Task: estimate the LDA result for As substituting for Sb in rhombohedral Sb in R-3m (1.85% As).
Answer: lattice parameter a 4.299 Å, length of lattice vector c 10.91 Å, average bond length at the dopant site (6 nearest neighbors) 3.008 Å and change in cell volume per atom -0.906 %

Q: What does PBEsol give for cadmium incorporated on the zinc sublattice (CdZn) in ordered Mg0.5Zn0.5Se in P3m1, no. 156 (on 1 of 9 sublattice sites)?
A: The lattice parameter a is 4.107 Å, the length of lattice vector c is 6.727 Å, the average bond length at the dopant site (4 nearest neighbors) is 2.638 Å and the change in cell volume per atom is 1.305 %.

Q: What does PBEsol give for Cl substituting for S in Mg2SO in P4/mmm (under +0.5% of biaxial strain in the (001) plane, 1 in 8)?
A: The lattice parameter a is 3.418 Å, the length of lattice vector c is 4.810 Å, the average bond length at the dopant site (6 nearest neighbors) is 2.455 Å and the change in cell volume per atom is 1.397 %.

Task: estimate the PBE result for carbon incorporated on the arsenic sublattice (CAs) (site 2 of 5) in In3Ga3PAs5 in P3m1, no. 156 (6.67% C doping).
Answer: lattice parameter a 4.128 Å, length of lattice vector c 20.54 Å, average bond length at the dopant site (4 nearest neighbors) 2.171 Å and change in cell volume per atom -3.512 %

Q: What does PBE+D3(BJ) give for phosphorus incorporated on the selenium sublattice (PSe) (site 1 of 3) in Hf2ZrSe6 in P-3m1, no. 164 (on 1 of 24 sublattice sites)?
A: The lattice parameter a is 3.723 Å, the length of lattice vector c is 17.97 Å, the average bond length at the dopant site (3 nearest neighbors) is 2.549 Å and the change in cell volume per atom is -1.545 %.

Q: What does PBEsol give for nitrogen incorporated on the oxygen sublattice (NO) (site 3 of 3) in SiO2 in Ima2, no. 46 (6.25% N doping)?
A: The lattice parameter a is 9.957 Å, the b is 8.567 Å, the length of lattice vector c is 5.115 Å, the average bond length at the dopant site (2 nearest neighbors) is 1.698 Å and the change in cell volume per atom is 0.710 %.

Q: What does PBE+D3(BJ) give for WSSe in P-6m2, no. 187?
A: The lattice parameter a is 3.214 Å and the length of lattice vector c is 12.47 Å.

Q: What does PBE give for HfSn3O8 in Pmmm, no. 47?
A: The lattice parameter a is 3.232 Å, the b is 6.840 Å and the length of lattice vector c is 6.867 Å.

Task: estimate the PBE result for CdSnSb2 in R3m, no. 160.
Answer: lattice parameter a 4.703 Å, length of lattice vector c 22.76 Å, mass density 5.425 g/cc, mean nearest-neighbour (NN) spacing 2.837 Å and minimum nearest-neighbour distance 2.784 Å

Q: What does PBE give for strontium incorporated on the yttrium sublattice (SrY) in YScInN3 in P3m1, no. 156 (on 1 of 4 sublattice sites)?
A: The lattice parameter a is 3.371 Å, the length of lattice vector c is 8.126 Å, the average bond length at the dopant site (6 nearest neighbors) is 2.510 Å and the change in cell volume per atom is 1.869 %.

Q: What does r2SCAN give for Th2Al in I4/mcm, no. 140?
A: The lattice parameter a is 7.758 Å, the length of lattice vector c is 5.626 Å, the mass density is 9.634 g/cc, the mean nearest-neighbour (NN) spacing is 3.099 Å and the minimum nearest-neighbour distance is 2.813 Å.
In the lab, Th2Al (I4/mcm) shows a = 7.614, c = 5.857 Å (CuAl2 type) and a density of 9.61 g/cm³ (CuAl2 type (C16)).

Q: What does PBE give for zinc incorporated on the magnesium sublattice (ZnMg) in MgIn3 in Pm-3m, no. 221 (on 1 of 8 sublattice sites)?
A: The lattice parameter a is 4.657 Å, the average bond length at the dopant site (12 nearest neighbors) is 3.265 Å and the change in cell volume per atom is -0.246 %.